Computed values

When r-BN (R3m) (at 6 GPa) is calculated with non-SCC DFTB+LJ (tight binding) (remark: doubtful), the directional harmonic mean hole mass ⟨1/mh*⟩⁻¹ is 0.932 m_e. We ran DFT-LDA on CdGeO3 (R-3c) and found that its directional harmonic mean hole mass ⟨1/mh*⟩⁻¹ is 1.709 m_e.